First-principles data

[r2SCAN+rVV10 shifted to the HSE06 gap] EuLuCuTe3 in Cmcm, orthorhombic: refractive index at long wavelengths = 2.95, electronic permittivity = 8.73, refractive index at 589 nm = 3.11, birefringence at long wavelengths = 0.098, birefringence at 589 nm = 0.060, onset of direct absorption at 1 per μm = 1.24 eV
[r2SCAN+rVV10 shifted to the HSE06 gap] DyTlPo2 in R-3m, rhombohedral: refractive index at long wavelengths = 3.30, electronic permittivity = 10.9, refractive index at 589 nm = 4.31, birefringence at long wavelengths = 0.053, birefringence at 589 nm = 0.055, onset of direct absorption at 1 per μm = 2.08 eV
[r2SCAN+rVV10 shifted to the HSE06 gap] cubic MoF6 in Im-3m, cubic: refractive index at long wavelengths = 1.56, electronic permittivity = 2.44, refractive index at 589 nm = 1.59, Abbe number = 31, onset of direct absorption at 1 per μm = 6.18 eV, computed onset above band gap = 0.09 eV
[r2SCAN+rVV10 shifted to the HSE06 gap] Ba3NI3 in C2/m, monoclinic: refractive index at long wavelengths = 2.03, electronic permittivity = 4.10, refractive index at 589 nm = 2.12, birefringence at long wavelengths = 0.069, birefringence at 589 nm = 0.099, Abbe number = 14
[r2SCAN+rVV10 shifted to the HSE06 gap] Cs2Be2AsP in Cm, monoclinic: refractive index at long wavelengths = 2.39, electronic permittivity = 5.72, refractive index at 589 nm = 2.65, birefringence at long wavelengths = 0.397, birefringence at 589 nm = 0.626, onset of direct absorption at 1 per μm = 2.70 eV
[r2SCAN+U shifted to the HSE06 gap] V2O3F3 in P1: refractive index at long wavelengths = 2.02, electronic permittivity = 4.09, refractive index at 589 nm = 2.13, birefringence at long wavelengths = 0.256, birefringence at 589 nm = 0.221, Abbe number = 10
[r2SCAN shifted to the HSE06 gap] NaGe3AsP2 in Pmc2_1, orthorhombic: refractive index at long wavelengths = 3.09, electronic permittivity = 9.58, refractive index at 589 nm = 3.63, birefringence at long wavelengths = 0.202, birefringence at 589 nm = 0.320, onset of direct absorption at 1 per μm = 2.01 eV
[r2SCAN shifted to the HSE06 gap] BaSr2F7 in C2/m: refractive index at long wavelengths = 1.63, electronic permittivity = 2.66, refractive index at 589 nm = 1.80, birefringence at long wavelengths = 0.476, birefringence at 589 nm = 0.872, onset of direct absorption at 1 per μm = 2.82 eV
[r2SCAN shifted to the HSE06 gap] Al2O3 in C2/c, monoclinic: refractive index at long wavelengths = 1.68, electronic permittivity = 2.84, refractive index at 589 nm = 1.70, birefringence at long wavelengths = 0.011, birefringence at 589 nm = 0.011, Abbe number = 83; vs measured: Al2O3 (amorphous): electronic permittivity 3.2; Al2O3 (corundum, R-3c): size of the birefringence 0.008 (single crystal, visible); Al2O3 (phase not stated): refractive index 1.77 (at 589 nm)
[r2SCAN+rVV10 shifted to the HSE06 gap] C5H6N2 in P2_12_12_1, orthorhombic: refractive index at long wavelengths = 1.81, electronic permittivity = 3.28, refractive index at 589 nm = 1.86, birefringence at long wavelengths = 0.327, birefringence at 589 nm = 0.374, Abbe number = 21
[r2SCAN shifted to the HSE06 gap with spin–orbit coupling] TlBiGeS3 in P2_1/m, monoclinic: refractive index at long wavelengths = 3.57, electronic permittivity = 12.7, refractive index at 589 nm = 4.13, birefringence at long wavelengths = 0.423, birefringence at 589 nm = 0.460, onset of direct absorption at 1 per μm = 1.17 eV
[r2SCAN+rVV10 shifted to the HSE06 gap] Cs2HfIBr5 in I4mm: refractive index at long wavelengths = 1.92, electronic permittivity = 3.67, refractive index at 589 nm = 1.98, birefringence at long wavelengths = 0.027, birefringence at 589 nm = 0.037, Abbe number = 19
[r2SCAN+U shifted to the HSE06 gap] SrMnTeO6 in P312, trigonal: refractive index at long wavelengths = 1.97, electronic permittivity = 3.89, refractive index at 589 nm = 2.03, birefringence at long wavelengths = 0.131, birefringence at 589 nm = 0.155, Abbe number = 22
[r2SCAN+U shifted to the HSE06 gap] BaV(SO4)2 in R-3, rhombohedral: refractive index at long wavelengths = 1.69, electronic permittivity = 2.87, refractive index at 589 nm = 1.71, birefringence at long wavelengths = 0.021, birefringence at 589 nm = 0.022, Abbe number = 68
[r2SCAN shifted to the HSE06 gap] CuMgV2O7 in P2/c, monoclinic: refractive index at long wavelengths = 2.04, electronic permittivity = 4.16, refractive index at 589 nm = 2.11, birefringence at long wavelengths = 0.206, birefringence at 589 nm = 0.241, Abbe number = 21
[r2SCAN shifted to the HSE06 gap] Rb3Co(CN)6 in P2_1/c, monoclinic: refractive index at long wavelengths = 1.58, electronic permittivity = 2.49, refractive index at 589 nm = 1.59, birefringence at long wavelengths = 0.016, birefringence at 589 nm = 0.017, Abbe number = 53
[r2SCAN shifted to the HSE06 gap with spin–orbit coupling] Rb4MgU3O12 in Im-3m, cubic: refractive index at long wavelengths = 2.01, electronic permittivity = 4.03, refractive index at 589 nm = 2.07, Abbe number = 22, onset of direct absorption at 1 per μm = 3.49 eV, computed onset above band gap = 0.12 eV
[r2SCAN shifted to the HSE06 gap] Zn3Ga2Se6 in R3, rhombohedral: refractive index at long wavelengths = 2.51, electronic permittivity = 6.32, refractive index at 589 nm = 2.71, birefringence at long wavelengths = 0.022, birefringence at 589 nm = 0.050, onset of direct absorption at 1 per μm = 2.33 eV
[r2SCAN shifted to the HSE06 gap] Ba2ZrW2N6 in R-3m: refractive index at long wavelengths = 2.56, electronic permittivity = 6.58, refractive index at 589 nm = 2.78, birefringence at long wavelengths = 0.234, birefringence at 589 nm = 0.213, onset of direct absorption at 1 per μm = 2.51 eV
[r2SCAN+rVV10 shifted to the HSE06 gap] Li2InGaTe4 in I-4: refractive index at long wavelengths = 2.58, electronic permittivity = 6.67, refractive index at 589 nm = 2.88, birefringence at long wavelengths = 0.018, birefringence at 589 nm = 0.050, onset of direct absorption at 1 per μm = 2.57 eV
[r2SCAN shifted to the HSE06 gap] Ca3CrN3 in Cmcm, orthorhombic: refractive index at long wavelengths = 2.63, electronic permittivity = 6.89, refractive index at 589 nm = 3.24, birefringence at long wavelengths = 0.236, birefringence at 589 nm = 1.251, onset of direct absorption at 1 per μm = 1.71 eV
[r2SCAN+U shifted to the HSE06 gap] Ac3FeO6 in Cmc2_1, orthorhombic: refractive index at long wavelengths = 1.96, electronic permittivity = 3.83, refractive index at 589 nm = 2.00, birefringence at long wavelengths = 0.018, birefringence at 589 nm = 0.021, Abbe number = 34
[r2SCAN+rVV10 shifted to the HSE06 gap] C8H14O10S2 in P2_1, monoclinic: refractive index at long wavelengths = 1.58, electronic permittivity = 2.51, refractive index at 589 nm = 1.60, birefringence at long wavelengths = 0.039, birefringence at 589 nm = 0.041, Abbe number = 73
[r2SCAN+rVV10 shifted to the HSE06 gap] RbNdTe2 in R-3m, rhombohedral: refractive index at long wavelengths = 2.47, electronic permittivity = 6.12, refractive index at 589 nm = 2.79, birefringence at long wavelengths = 0.165, birefringence at 589 nm = 0.306, onset of direct absorption at 1 per μm = 2.69 eV
[r2SCAN shifted to the HSE06 gap] SrCeAlS4 in P2_1/m, monoclinic: refractive index at long wavelengths = 2.13, electronic permittivity = 4.52, refractive index at 589 nm = 2.19, birefringence at long wavelengths = 0.039, birefringence at 589 nm = 0.035, Abbe number = 24
[r2SCAN shifted to the HSE06 gap] NaZn3(H2AsO4)(AsO4)2 in C2/c: refractive index at long wavelengths = 1.76, electronic permittivity = 3.10, refractive index at 589 nm = 1.78, birefringence at long wavelengths = 0.035, birefringence at 589 nm = 0.036, Abbe number = 49; vs measured: refractive index 1.745 (at 589 nm, least principal value)
[r2SCAN shifted to the HSE06 gap with spin–orbit coupling] Sr2Zn2O2TeSe in P3m1, trigonal: refractive index at long wavelengths = 2.26, electronic permittivity = 5.11, refractive index at 589 nm = 2.39, birefringence at long wavelengths = 0.181, birefringence at 589 nm = 0.237, onset of direct absorption at 1 per μm = 3.10 eV
[r2SCAN+rVV10 shifted to the HSE06 gap] pentahydrite (MgSO4·5H2O): refractive index at long wavelengths = 1.50, electronic permittivity = 2.26, refractive index at 589 nm = 1.51, birefringence at long wavelengths = 0.025, birefringence at 589 nm = 0.025, Abbe number = 90; vs measured: refractive index 1.492 (pentahydrite, at 589 nm, middle principal value)
[r2SCAN+rVV10 shifted to the HSE06 gap] KVOBr4 in C2, monoclinic: refractive index at long wavelengths = 2.24, electronic permittivity = 5.03, refractive index at 589 nm = 2.96, birefringence at long wavelengths = 0.425, birefringence at 589 nm = 1.679, onset of direct absorption at 1 per μm = 1.95 eV
[r2SCAN+U shifted to the HSE06 gap] Cs2NiPd3F12 in C2/m, monoclinic: refractive index at long wavelengths = 1.82, electronic permittivity = 3.32, refractive index at 589 nm = 1.99, birefringence at long wavelengths = 0.193, birefringence at 589 nm = 0.350, onset of direct absorption at 1 per μm = 2.49 eV
[r2SCAN shifted to the HSE06 gap with spin–orbit coupling] PbAl2(SeO3)4 in P1, triclinic: refractive index at long wavelengths = 1.92, electronic permittivity = 3.68, refractive index at 589 nm = 1.96, birefringence at long wavelengths = 0.117, birefringence at 589 nm = 0.126, Abbe number = 33
[r2SCAN shifted to the HSE06 gap] SrCaSn in Pnma: refractive index at long wavelengths = 3.66, electronic permittivity = 13.4, refractive index at 589 nm = 3.96, birefringence at long wavelengths = 0.023, birefringence at 589 nm = 0.871, onset of direct absorption at 1 per μm = 0.91 eV